{"formula": "Ca6In2O", "sg": "Fm-3m", "case": "+2% biaxial strain in the (110) plane, other dimensions held", "xc": "PBEsol+D3(BJ)", "density of states within about 0.2 eV of the Fermi energy [states/eV per atom]": 1.060}